Simulation summary

Q: What does PBE0-D3(BJ) give for the gas-phase reaction AsH2(tBu) → AsH(tBu) + H?
A: The bond dissociation enthalpy at 298 K is 298.9 kJ/mol and the reaction entropy at 298 K and 1 bar is 119 J/(mol K).

Task: estimate the ωB97M-V//PBE0-D3(BJ) result for the gas-phase reaction PdCl2(tmeda) → PdCl(tmeda) + Cl (tmeda: tetramethylethylenediamine) (remark: not checked against measurements).
Answer: bond dissociation enthalpy at 298 K 322.4 kJ/mol, Gibbs energy of reaction at 298 K and 1 bar 274 kJ/mol, Gibbs energy of reaction at 500 K and 1 bar 241 kJ/mol and Gibbs energy of reaction at 700 K and 1 bar 209 kJ/mol

Task: estimate the r2SCAN-D4//PBE0-D3(BJ) result for the gas-phase reaction AlMeCl2(NH3) → AlMeCl2 + NH3 (remark: this method missed its lab check).
Answer: bond dissociation enthalpy at 298 K 134.9 kJ/mol

Task: estimate the PBE0-D3(BJ) result for the gas-phase reaction Sb(tBu)Cl2 → SbCl2 + tBu.
Answer: bond dissociation enthalpy at 298 K 208.2 kJ/mol and reaction entropy at 298 K and 1 bar 198 J/(mol K)

Task: estimate the ωB97M-V//PBE0-D3(BJ) result for the gas-phase reaction TiCpBr3 → TiCpBr2 + Br (remark: unsure, as CCSD(T) disagrees).
Answer: bond dissociation enthalpy at 298 K 252.4 kJ/mol, Gibbs energy of reaction at 298 K and 1 bar 212 kJ/mol, Gibbs energy of reaction at 500 K and 1 bar 184 kJ/mol and Gibbs energy of reaction at 700 K and 1 bar 156 kJ/mol

Q: What does r2SCAN-D4//PBE0-D3(BJ) give for the gas-phase reaction Ti(NEtMe)(OMe)3 → Ti(NEtMe)(OMe)2 + OMe (remark: not checked against measurements)?
A: The bond dissociation enthalpy at 298 K is 396.4 kJ/mol.

Q: What does CCSD(T)//PBE0-D3(BJ) give for the gas-phase reaction TaF4(NMe2) → TaF4 + NMe2 (remark: not checked against measurements)?
A: The bond dissociation enthalpy at 298 K is 369.1 kJ/mol.

Task: estimate the ωB97M-V//PBE0-D3(BJ) result for the gas-phase reaction Mo(EtCp)2H2 → Mo(EtCp)H2 + EtCp (remark: not checked against measurements; unsure, as CCSD(T) disagrees; a ground state's spin is unsure).
Answer: bond dissociation enthalpy at 298 K 481.1 kJ/mol, Gibbs energy of reaction at 298 K and 1 bar 401 kJ/mol, Gibbs energy of reaction at 500 K and 1 bar 346 kJ/mol and Gibbs energy of reaction at 700 K and 1 bar 290 kJ/mol

Task: estimate the ωB97M(2)//PBE0-D3(BJ) result for the gas-phase reaction AlHBr2 → AlHBr + Br (remark: not checked against measurements).
Answer: bond dissociation enthalpy at 298 K 422.6 kJ/mol

Q: What does CCSD(T)//PBE0-D3(BJ) give for the gas-phase reaction PCl2(NMe2) → PCl2 + NMe2 (remark: not checked against measurements)?
A: The bond dissociation enthalpy at 298 K is 304.9 kJ/mol.

Task: estimate the ωB97M(2)//PBE0-D3(BJ) result for the gas-phase reaction TaCl4(dmae) → TaCl4 + dmae (dmae: 2-dimethylaminoethoxo) (remark: not checked against measurements).
Answer: bond dissociation enthalpy at 298 K 489.9 kJ/mol

Task: estimate the ωB97M-V//PBE0-D3(BJ) result for the gas-phase reaction RuCl2 → RuCl + Cl (remark: not checked against measurements; spin-orbit coupling is treated only roughly).
Answer: bond dissociation enthalpy at 298 K 384.9 kJ/mol, Gibbs energy of reaction at 298 K and 1 bar 348 kJ/mol, Gibbs energy of reaction at 500 K and 1 bar 321 kJ/mol and Gibbs energy of reaction at 700 K and 1 bar 294 kJ/mol

Task: estimate the ωB97M(2)//PBE0-D3(BJ) result for the gas-phase reaction HfCl3(OAc) → HfCl3 + OAc (remark: not checked against measurements).
Answer: bond dissociation enthalpy at 298 K 550.5 kJ/mol

Task: estimate the r2SCAN-D4//PBE0-D3(BJ) result for the gas-phase reaction SnCl3(OtBu) → SnCl2(OtBu) + Cl.
Answer: bond dissociation enthalpy at 298 K 343.2 kJ/mol

Task: estimate the ωB97M-V//PBE0-D3(BJ) result for the gas-phase reaction As(SiMe3)Cl2 → AsCl2 + SiMe3.
Answer: bond dissociation enthalpy at 298 K 268.7 kJ/mol, Gibbs energy of reaction at 298 K and 1 bar 216 kJ/mol, Gibbs energy of reaction at 500 K and 1 bar 179 kJ/mol and Gibbs energy of reaction at 700 K and 1 bar 142 kJ/mol

Task: estimate the ωB97M(2)//PBE0-D3(BJ) result for the gas-phase reaction P(iBu)Cl2 → PCl2 + iBu.
Answer: bond dissociation enthalpy at 298 K 296.8 kJ/mol

Task: estimate the r2SCAN-D4//PBE0-D3(BJ) result for the gas-phase reaction Mg(nPr)Cl → MgCl + nPr (remark: not checked against measurements).
Answer: bond dissociation enthalpy at 298 K 214.5 kJ/mol

Q: What does ωB97M-V//PBE0-D3(BJ) give for the gas-phase reaction HfCl(OMe)3 → HfCl(OMe)2 + OMe (remark: not checked against measurements)?
A: The bond dissociation enthalpy at 298 K is 490.7 kJ/mol, the Gibbs energy of reaction at 298 K and 1 bar is 439 kJ/mol, the Gibbs energy of reaction at 500 K and 1 bar is 400 kJ/mol and the Gibbs energy of reaction at 700 K and 1 bar is 362 kJ/mol.

Q: What does CCSD(T)//PBE0-D3(BJ) give for the gas-phase reaction PEt → P + Et?
A: The bond dissociation enthalpy at 298 K is 244.9 kJ/mol.

Task: estimate the ωB97M(2)//PBE0-D3(BJ) result for the gas-phase reaction AlBr3(SMe2) → AlBr3 + Me2S (remark: this method missed its lab check).
Answer: bond dissociation enthalpy at 298 K 120.4 kJ/mol

Q: What does PBE0-D3(BJ) give for the gas-phase reaction Ir(EtCp)(C2H4)2 → Ir(EtCp)(C2H4) + C2H4 (remark: not checked against measurements)?
A: The bond dissociation enthalpy at 298 K is 207.2 kJ/mol and the reaction entropy at 298 K and 1 bar is 172 J/(mol K).

Q: What does ωB97M-V//PBE0-D3(BJ) give for the gas-phase reaction GeH3(NH2) → GeH2(NH2) + H?
A: The bond dissociation enthalpy at 298 K is 335.3 kJ/mol, the Gibbs energy of reaction at 298 K and 1 bar is 301 kJ/mol, the Gibbs energy of reaction at 500 K and 1 bar is 277 kJ/mol and the Gibbs energy of reaction at 700 K and 1 bar is 253 kJ/mol.

Task: estimate the ωB97M-V//PBE0-D3(BJ) result for the gas-phase reaction SiH2(NH3) → SiH2 + NH3 (remark: not checked against measurements).
Answer: bond dissociation enthalpy at 298 K 109.5 kJ/mol, Gibbs energy of reaction at 298 K and 1 bar 70 kJ/mol, Gibbs energy of reaction at 500 K and 1 bar 43 kJ/mol and Gibbs energy of reaction at 700 K and 1 bar 16 kJ/mol

Task: estimate the ωB97M-V//PBE0-D3(BJ) result for the gas-phase reaction Ti(NMe2)4(NHMe2) → Ti(NMe2)4 + HNMe2 (remark: not checked against measurements; a ligand is only loosely held).
Answer: bond dissociation enthalpy at 298 K 21.9 kJ/mol, Gibbs energy of reaction at 298 K and 1 bar -24 kJ/mol, Gibbs energy of reaction at 500 K and 1 bar -59 kJ/mol and Gibbs energy of reaction at 700 K and 1 bar -92 kJ/mol